| compound | case | functional | remark | adsorption energy (negative if bound) [eV] |
|---|---|---|---|---|
| benzotriazole adsorbed on Co(0001), with a full layer of H in fcc hollows | not dissociated, surface concentration 1.19E14 cm-2 | r²SCAN+rVV10 | not checked against measurements | -0.75 |